Calculated properties

We ran DFT-r2SCAN on a sheet of CrBr2Cl (remark: doubtful: it includes the strain energy of another functional's geometry) and found that its formation energy is -1.31 eV per atom.
We ran revPBE on the (001) face of rock salt ScN (t_film = 11.2 Å) and found that its density of states within about 0.2 eV of the Fermi level is 0.015 states/eV per atom.